DFT results

amorphous 2:1:2 indium-gallium-zinc oxide, O atom (bonded to 2 In and 1 Ga; 3.53 Å from the defect) at two interstitial H from a split H2 (charge 0; as one H on metal and a hydroxyl; the metals nearest to either H are In at 1.9 Å, Zn at 2.4 Å, Zn at 2.4 Å, Zn at 2.5 Å and Zn at 2.5 Å) by HSE06 on r2SCAN geometries (remark: such values missed their lab check; a learned potential made the glass) → NQCC C_Q for ¹⁷O 6.10 MHz
In-Ga-O in the amorphous phase (In:Ga at. ratio 1:5), O atom (bonded to 2 Ga; to 3 Ga without the defect; 1.63 Å from the defect) at an O vacancy (charge +2; the missing O was bonded to 3 Ga; nearest metals Ga at 1.8 Å, Ga at 2.0 Å, Ga at 2.3 Å, Ga at 2.5 Å and Ga at 3.2 Å) by LAK on r2SCAN geometries (remark: such values missed their lab check; a learned potential made the glass; includes a lasting rearrangement of the glass) → NQCC C_Q for ¹⁷O -4.90 MHz
amorphous Ga-Zn oxide (Ga:Zn = 1:5), O atom (bonded to 1 Ga and 3 Zn; to 1 Ga and 2 Zn without the defect; 3.87 Å from the defect) at an O vacancy (charge 0; the missing O was bonded to 1 Ga and 3 Zn; nearest metals Ga at 1.6 Å, Zn at 1.7 Å, Zn at 2.6 Å, Zn at 2.8 Å and Ga at 3.2 Å) by LAK on r2SCAN geometries (remark: such values missed their lab check; a learned potential made the glass) → NQCC C_Q for ¹⁷O 4.22 MHz
Ga-Zn-O in the amorphous phase (Ga:Zn at. ratio 1:2), O atom (bonded to 2 Ga and 1 Zn; 3.74 Å from the defect) at an O vacancy with one H 2.4 Å away (charge -1; as H on metal; the missing O was bonded to 1 Ga and 3 Zn; the metals nearest to the vacant site are Zn at 1.6 Å, Ga at 1.8 Å, Zn at 2.0 Å, Zn at 2.5 Å and Zn at 3.5 Å) by LAK on r2SCAN geometries (remark: such values missed their lab check; a learned potential made the glass; metals trap two of the electrons, and in HSE06 such forms are almost never as stable as charge +1) → NQCC C_Q for ¹⁷O 4.75 MHz
Ga-Zn-O in the amorphous phase (Ga:Zn at. ratio 5:1), O atom (bonded to 3 Ga; 2.80 Å from the defect) at an O vacancy with one H 2.9 Å away (charge -1; as H on metal; the missing O was bonded to 3 Ga; the metals nearest to the vacant site are Ga at 1.5 Å, Ga at 1.6 Å, Ga at 2.1 Å, Ga at 3.1 Å and Ga at 3.5 Å) by HSE06 on r2SCAN geometries (remark: such values missed their lab check; a learned potential made the glass; metals trap two of the electrons) → NQCC C_Q for ¹⁷O 6.23 MHz
amorphous 1:3:6 indium-gallium-zinc oxide, O atom (bonded to 3 Zn at 1.83 to 1.95 Å), no defects, quench #8 by LAK on r2SCAN geometries (remark: such values missed their lab check; a learned potential made the glass) → NQCC C_Q for ¹⁷O 4.96 MHz
In-Zn-O in the amorphous phase (In:Zn at. ratio 5:1), O atom (bonded to 4 In at 2.07 to 2.22 Å), no defects, quench #7 by r2SCAN with semicore states (remark: such values missed their lab check; a learned potential made the glass; the sign means little, as η is near 1) → NQCC C_Q for ¹⁷O 2.44 MHz
Ga-Zn-O in the amorphous phase (Ga:Zn at. ratio 2:1), O atom (bonded to 3 Ga at 1.82 to 2.03 Å), no defects, quench #7 by LAK on r2SCAN geometries (remark: such values missed their lab check; a learned potential made the glass) → NQCC C_Q for ¹⁷O 4.63 MHz
In-Zn-O in the amorphous phase (In:Zn at. ratio 1:1), O atom (bonded to 3 In and 2 Zn at 2.09 to 2.32 Å), no defects, quench #6 by r2SCAN with semicore states (remark: such values missed their lab check; a learned potential made the glass) → NQCC C_Q for ¹⁷O 1.02 MHz
Ga2O3 in the amorphous phase, O atom (bonded to 3 Ga; 3.17 Å from the defect) at interstitial H (charge +1; as a hydroxyl; nearest metals Ga at 2.4 Å, Ga at 2.4 Å, Ga at 2.8 Å, Ga at 3.0 Å and Ga at 3.3 Å) by LAK on r2SCAN geometries (remark: such values missed their lab check; a learned potential made the glass) → NQCC C_Q for ¹⁷O 4.05 MHz
amorphous 2:1:1 indium-gallium-zinc oxide, O atom (bonded to 2 In, 1 Ga and 1 Zn at 1.82 to 2.40 Å), no defects, quench #8 by LAK on r2SCAN geometries (remark: such values missed their lab check; a learned potential made the glass) → NQCC C_Q for ¹⁷O -2.95 MHz
Ga-Zn-O in the amorphous phase (Ga:Zn at. ratio 1:1), O atom (bonded to 2 Ga and 1 Zn; 2.78 Å from the defect) at an O vacancy (charge 0; the missing O was bonded to 2 Ga and 1 Zn; nearest metals Ga at 1.2 Å, Ga at 1.7 Å, Zn at 2.7 Å, Ga at 3.1 Å and Zn at 3.3 Å) by DFT (r2SCAN) (remark: such values missed their lab check; a learned potential made the glass) → NQCC C_Q for ¹⁷O 5.20 MHz, EFG tensor asymmetry 0.75
In-Ga-O in the amorphous phase (In:Ga at. ratio 2:1), O atom (bonded to 3 In and 1 Ga at 2.01 to 2.24 Å), no defects, quench #4 by LAK on r2SCAN geometries (remark: such values missed their lab check; a learned potential made the glass) → NQCC C_Q for ¹⁷O -2.15 MHz
amorphous 10:1:1 indium-gallium-zinc oxide, O atom (bonded to 2 In and 1 Zn at 1.91 to 2.11 Å), no defects, quench #5 by LAK on r2SCAN geometries (remark: such values missed their lab check; a learned potential made the glass) → NQCC C_Q for ¹⁷O 3.90 MHz
amorphous In-Ga-Zn oxide (In:Ga:Zn = 5:1:6), O atom (bonded to 2 In and 2 Zn; 3.60 Å from the defect) at interstitial H (charge +1; as a hydroxyl; nearest metals Zn at 2.2 Å, In at 2.5 Å, Zn at 2.5 Å, In at 2.5 Å and In at 2.6 Å) by HSE06 on r2SCAN geometries (remark: such values missed their lab check; a learned potential made the glass) → NQCC C_Q for ¹⁷O 3.43 MHz
amorphous In-Ga oxide (In:Ga = 1:2), O atom (bonded to 3 Ga at 1.81 to 2.04 Å), defect-free, quenched sample 5 by LAK on r2SCAN geometries (remark: such values missed their lab check; a learned potential made the glass) → NQCC C_Q for ¹⁷O 5.33 MHz
In-Ga-O in the amorphous phase (In:Ga at. ratio 3:1), O atom (bonded to 4 In; 3.31 Å from the defect) at an O vacancy (charge +2; the missing O was bonded to 2 In and 1 Ga; nearest metals Ga at 2.3 Å, In at 2.5 Å, In at 2.5 Å, Ga at 2.6 Å and In at 2.9 Å) by DFT (r2SCAN) (remark: such values missed their lab check; a learned potential made the glass) → NQCC C_Q for ¹⁷O -1.74 MHz, EFG tensor asymmetry 0.41
In2O3 in the amorphous phase, O atom (neighbours In at 2.04 Å (which has 4 O), In at 2.10 Å (5 O), In at 2.10 Å (6 O); 2.86 Å from the defect) at an O vacancy holding one H (charge +1; as H on metal; the missing O was bonded to 4 In; nearest metals In at 2.0 Å, In at 2.3 Å, In at 2.4 Å, In at 2.8 Å and In at 4.0 Å) by LAK on r2SCAN geometries (remark: such values missed their lab check; a learned potential made the glass; the sign means little, as η is near 1) → NQCC C_Q for ¹⁷O -4.34 MHz, EFG tensor asymmetry 0.87
amorphous 5:1:3 indium-gallium-zinc oxide, O atom (bonded to 2 In and 2 Zn; 2.85 Å from the defect) at an O vacancy holding two H (charge +2; as one H on metal and a hydroxyl; the missing O was bonded to 2 In and 2 Zn; nearest metals In at 1.9 Å, Zn at 2.1 Å, Zn at 2.2 Å, In at 2.6 Å and Zn at 3.7 Å) by DFT (r2SCAN) (remark: such values missed their lab check; a learned potential made the glass) → NQCC C_Q for ¹⁷O 3.95 MHz, EFG tensor asymmetry 0.71
amorphous In-Ga-Zn oxide (In:Ga:Zn = 4:1:1), O atom (bonded to 3 In and 1 Zn; 2.60 Å from the defect) at an O vacancy with one H 3.6 Å away (charge -1; as H on metal; the missing O was bonded to 2 In, 1 Ga and 1 Zn; the metals nearest to the vacant site are Zn at 1.8 Å, In at 1.8 Å, Zn at 2.5 Å, In at 2.7 Å and In at 3.5 Å) by HSE06 on r2SCAN geometries (remark: such values missed their lab check; a learned potential made the glass; it may ionize in a larger cell; metals trap two of the electrons, and in HSE06 such forms are almost never as stable as charge +1) → NQCC C_Q for ¹⁷O -3.42 MHz
amorphous In-Zn oxide (In:Zn = 1:2), O atom (bonded to 2 In and 2 Zn; 2.97 Å from the defect) at an O vacancy holding one H (charge +1; as H on metal; the missing O was bonded to 2 In and 2 Zn; nearest metals Zn at 2.0 Å, In at 2.1 Å, Zn at 2.1 Å, In at 2.5 Å and Zn at 2.9 Å) by LAK on r2SCAN geometries (remark: such values missed their lab check; a learned potential made the glass) → NQCC C_Q for ¹⁷O -2.23 MHz
amorphous 3:1:1 indium-gallium-zinc oxide, O atom (neighbours Zn at 2.00 Å (which has 4 O), In at 2.10 Å (6 O), In at 2.17 Å (3 O); 2.48 Å from the defect) at an O vacancy with one H 2.7 Å away (charge -1; as H on metal; the missing O was bonded to 4 In; the metals nearest to the vacant site are In at 1.9 Å, In at 2.3 Å, In at 2.6 Å, In at 2.7 Å and In at 2.8 Å) by HSE06 on r2SCAN geometries (remark: such values missed their lab check; a learned potential made the glass; it may ionize in a larger cell; metals trap two of the electrons, and in HSE06 such forms are almost never as stable as charge +1) → NQCC C_Q for ¹⁷O 5.33 MHz, EFG tensor asymmetry 0.85
amorphous 2:3:1 indium-gallium-zinc oxide, O atom (bonded to 2 In and 1 Ga; 3.47 Å from the defect) at interstitial H (charge +1; as a hydroxyl; nearest metals Ga at 2.6 Å, Zn at 2.6 Å, In at 2.7 Å, In at 2.7 Å and In at 2.7 Å) by LAK on r2SCAN geometries (remark: such values missed their lab check; a learned potential made the glass; the structure isn't a minimum in HSE06; includes a lasting rearrangement of the glass) → NQCC C_Q for ¹⁷O 4.14 MHz
In-Zn-O in the amorphous phase (In:Zn at. ratio 2:1), O atom (bonded to 2 In and 2 Zn; 2.05 Å from the defect) at interstitial H (charge -1; as a hydroxyl; nearest metals Zn at 2.3 Å, Zn at 2.4 Å, Zn at 2.7 Å, In at 2.7 Å and In at 3.0 Å) by HSE06 on r2SCAN geometries (remark: such values missed their lab check; a learned potential made the glass; it may ionize in a larger cell; metals trap two of the electrons, and in HSE06 such forms are almost never as stable as charge +1; the sign means little, as η is near 1) → NQCC C_Q for ¹⁷O 2.07 MHz